Crystal & Case & Method & Remark & Result \\
\hline
Y/Nb co-doped tetragonal Hf₀.₅Zr₀.₅O₂ (P42/nmc) with 12.5% Y and 12.5% Nb on the cation sites & stress-free, one quasi-random Hf12Zr12Y4Nb4O64 cell & r²SCAN+rVV10 & this method missed its lab check & orientationally averaged static dielectric constant, clamped cell 36.3; lowest principal low-frequency permittivity at constant strain, electronic plus ionic 22.0; intermediate principal low-frequency dielectric constant at constant strain, ionic plus electronic 41.4; ε_max^S (static, largest principal value) 45.5 \\
gas-phase dissociative ionization e⁻ + SiF3(hfac) → SiF3 + hfac⁺ (rearranged) + 2 e⁻ & hfac: hexafluoroacetylacetonato & B2GP-PLYP-D3(BJ)//ωB97X-D3(BJ) & not checked against measurements & Eth (thermochemical, 0 K) 14.72 eV \\
wurtzite AlN co-doped with Mg (8.33% of cation sites) and Si (8.33% of cation sites) & (0001) film at -3% biaxial strain, one quasi-random Al40Mg4Si4N48 cell & DFT (PBEsol) & not checked against measurements & ε⊥(0) relative to c at fixed strain 8.04; static dielectric constant parallel to c at constant strain, ε∥^S 9.45 \\
HfF4(100) & ligand transfer F* + SiCl4 → Cl* + SiFCl3, which hands Cl to a top Hf atom (originally bonded to 6 F), 1.52 nm² cell & ωB97M-V//r²SCAN+rVV10 & not checked against measurements & pre-reaction adsorption energy, negative for a bound state -0.62 eV; ΔE_rxn (separated reactants → separated products) -0.30 eV; reaction energy before product desorption, relative to the separated reactants -0.74 eV; E_des of the gaseous product 0.44 eV \\
hydroxylated monoclinic HfO₂(1̄11) with terminal and bridging OH densities of 2.3 and 2.3 nm⁻² respectively & band of the antisymmetric C-H stretch of CH2 bonded to C and S (mixed with the antisymmetric C-H stretch of CH3 bonded to C; one mode per cell) at the reacting site after the step OH* + EtSH → SEt* + H2O, 1.3 nm² cell & DFT (PBEsol) & the product may have lower forms & ⟨d⟩ of the stretching bonds 1.103 angstrom \\
amorphous phase of In-Ga-Zn-O with 2:1:2 cation stoichiometry & O atom (neighbours Ga at 1.80 Å (which has 4 O), Ga at 1.89 Å (3 O), Zn at 1.95 Å (5 O); 3.0 Å from the defect) at an O vacancy holding one H (charge -1; as H on metal; the missing O was bonded to 1 In, 1 Ga and 2 Zn; nearest metals Ga at 1.5 Å, In at 1.9 Å, Zn at 2.2 Å, In at 3.0 Å and In at 3.6 Å) & r²SCAN ΔSCF & not checked against measurements; a learned potential made the glass; metals trap two of the electrons, and in HSE06 such forms are almost never as stable as charge +1; without the cell's charged background, about 0.2 eV higher per unit of positive charge & ΔBE(O 1s) relative to the O mean in the defect-free film -0.10 eV \\
gaseous GeH3I⁻ & doublet, anion of: iodogermane & ωB97X-D3(BJ) & - & maximum H-Ge-I angle 145 degrees \\
alpha-quartz SiO₂ & Mg-on-Si substitution, in its lowest form at each charge & DD-r²SCAN & not checked against measurements & algebraically smallest eigenvalue of Pij, the elastic dipole tensor, in the -2 charge state with EF at the valence-band edge (positive if the crystal expands) 0.6 eV; median eigenvalue of Pij for q = -2 and EF = Ev (positive = lattice expansion) 1.3 eV; maximum eigenvalue of the elastic dipole tensor Pij for q = -2 and EF = E_VBM (positive = expansive) 7.9 eV \\
gas-phase ion-pair formation e⁻ + InMe2(CF3) → InMe2⁺ + CF3⁻ + e⁻ & - & r²SCAN-D4//ωB97X-D3(BJ) & not checked against measurements & Eth (thermochemical, 0 K) 6.93 eV \\
La-doped wurtzite Ga₀.₇₅Sc₀.₂₅N with La on 2.08% of cation sites & stress-free, one quasi-random Ga35Sc12LaN48 cell, single domain & r2SCAN meta-GGA & the same calculation in r2SCAN+rVV10 missed its lab check & d33 piezoelectric coefficient 8.9 pm/V; d31 piezoelectric coefficient -3.6 pm/V; d15 piezoelectric coefficient -3.8 pm/V; film piezoelectric modulus d33,f under substrate clamping, along c 5.71 pm/V \\
amorphous Si₃N₄, surface groups: 4.3 NH₂/nm² + 4.3 NH/nm² & reaction N-H* + Ru(EtCp)2 → N-Ru(EtCp)* + EtCpH (Ru(EtCp)2 = bis(ethylcyclopentadienyl)ruthenium) at a full inhibitor layer of acetylacetone (enol) (bound by Hacac + NH2* → C5H7O2* + NH3; 3.4 per nm²), 1.16 nm² cell, gas at 10 Pa & transition-state theory on rev-vdW-DF2//r²SCAN+rVV10 & not checked against measurements; from a constrained structure, not a true saddle; its edge-sharing tetrahedra may be unusually reactive; one patch of a glass that a learned potential made; the slab has a lower form; with estimated vibrations & Arrhenius activation energy of the reaction from the adsorbed state at 250 °C 6.31 eV; common logarithm of the forward reaction rate coefficient (per second, from the adsorbed state) at 250 °C -47.8; log10 of the reaction probability per surface collision at 250 °C -60.7 \\
cyclo[C(CH(CH₃)₂)CH(O)CHC(CH₂)CHCH]* + O* → cyclo[C(C(CH₃)₂)CH(O)CHC(CH₂)CHCH]* + OH* on Ru(0001) & - & harmonic transition-state theory on r²SCAN+rVV10//rev-vdW-DF2 & the same calculation in rev-vdW-DF2 missed its lab check on barriers & log10 k_fwd (s⁻¹ per site, unit coverages) at 200 °C -5.1; log10 k_fwd (s⁻¹ per site, unit coverages) at 300 °C -1.9; log10 k_fwd (s⁻¹ per site, unit coverages) at 400 °C 0.4; lg(k_rev/s⁻¹) at 300 °C, site-normalised, unit coverages 4.0 \\